Ti2MoAl (space group No. 225) by r2SCAN -> density of states within about 0.2 eV of the Fermi level 0.658 states/eV per atom, mean Fermi velocity 3.312 10⁵ m/s, Drude plasma energy (mean over directions) 3.553 eV, resistivity times mean free path, ρλ (mean over directions) 12.72 10⁻¹⁶ Ω m²
YPtAu2 (space group No. 139) by r2SCAN+SOC -> calculated band gap 0.00 eV
Ag2ZnPbTe4 (space group No. 82) by PBEsol -> density of states within about 0.2 eV of the Fermi level 0.226 states/eV per atom
Y2ScAg3O6 (space group No. 12) by HSE06 -> calculated band gap 3.72 eV
AsAt3 (space group No. 148) by r2SCAN+D3(BJ) -> lowest optical phonon at the zone centre (negative if imaginary) 32.61 cm⁻¹
Li4RaSb2 (space group No. 166), +0.5% (0001) biaxial strain by PBEsol -> lowest optical phonon at the zone centre (negative if imaginary) 58.91 cm⁻¹
half-Heusler ZrPtPb by PET-OMat-S (machine-learned potential) -> volume 22.9 Å³ per atom
Mg4IrPtSi2 (space group No. 187) by PET-OMat-S (machine-learned potential) (remark: without LO-TO splitting) -> highest zone-center phonon frequency 344 cm⁻¹
LiLu2NbO6 (space group No. 146) by PBEsol (remark: without LO-TO splitting) -> highest zone-center phonon frequency 710 cm⁻¹
rhombohedral Sb, +2.25% shear, axes [1-100] and [0001] by PBEsol -> lowest optical phonon at the zone centre (negative if imaginary) 88.87 cm⁻¹
Ba2AlAu (space group No. 38), cell parameters taken from Ba2MgAu by LDA -> density of states within about 0.2 eV of the Fermi level 0.871 states/eV per atom, mean Fermi velocity 2.869 10⁵ m/s
YMn2Ga2C (space group No. 123), [100] axis strained uniaxially by -2% by MACE-MPA-0 (machine-learned potential) -> volume 14.2 Å³ per atom